Calculated properties

crystal & symmetry & system & functional & remark & bulk modulus [GPa] \\
\hline
V₂ScB₆ & P6/mmm & - & r2SCAN & - & 255 \\
SrKAs & P4/nmm & - & PBEsol & - & 19 \\
Hf2ReMn3 & R-3m & - & PBEsol & - & 217 \\
LaYMgAl & P4mm & - & PET-OMat-S (machine-learned potential) & - & 42 \\
Al₂Co₈MoTa & P3m1 & - & r2SCAN & doubtful & 182 \\
CdMgCs₄Ge₂ & C2/m & - & PBEsol & - & 13 \\
BaSrCa2Bi2O & I4mm & - & PBEsol & - & 41 \\
FeTaAs & P6̄2m & - & PBEsol & - & 242 \\
Na₃Ba₃Sb₂Bi & P6̄2m & - & PBEsol & - & 28 \\
Co₂N & Pnnm & - & r2SCAN & - & 274 \\
In₆NiCoPd₄ & I4/mmm & - & PBEsol & - & 138 \\
ZrCdN₂ & P3m1 & - & PBEsol & - & 176 \\
MgHfCu4 & F-43m & - & PET-OMAD-S (machine-learned potential) & - & 121 \\
Rh₃HfB & Pm3̄m & - & r2SCAN & - & 244 \\
NiV₅Si₂ & P4̄m2 & - & PBEsol & - & 211 \\
GaCd₂LiS₄ & I4̄ & - & MACE-MPA-0 (machine-learned potential) & - & 47 \\
AlGa₄AgSe₈ & P4̄2m & - & r2SCAN & - & 40 \\
CuNi2In2 & P-3m1 & - & MACE-MPA-0 (machine-learned potential) & - & 97 \\
IrNi₂Mn₃Si₆ & C2/m & - & r2SCAN & - & 243 \\
MnHf₂ & C2/m & - & PET-OMat-S (machine-learned potential) & - & 122 \\
RbPH & P1 & on the lattice of CsPH & PBEsol & - & 6 \\
Cs2CdGeO4 & I-4 & - & r2SCAN & - & 55 \\
TaCu & P4/nmm & - & r2SCAN & - & 187 \\
MgTe₂O₅ & C2/c & - & SevenNet-l3i5+D3(BJ) (machine-learned potential) & - & 61 \\
Ca6SnSiO2 & P4/mmm & - & SOGGA11 & - & 46 \\
CdHg₃Se₂Te₂ & R3m & - & Stillinger-Weber (force field) & - & 47 \\
As₄Te₂S & R3̄m & - & PET-OMat-S+D3(BJ) (machine-learned potential) & doubtful: it relaxed to a cell whose proportions differ from the given one's by over 8% & 55 \\
In₂Zn₁₂ZrHf & I4/mmm & - & r2SCAN & - & 85 \\
Ca₃SbBrCl₂ & P4/mmm & - & BLYP & - & 30 \\
Pb₃Co₂Y₃ & C2/m & - & MACE-MPA-0 (machine-learned potential) & - & 65 \\
CaSbO₃ & C2/m & - & HSE06 & - & 148 \\
BiCa₂I & R3̄m & - & PBEsol & - & 26 \\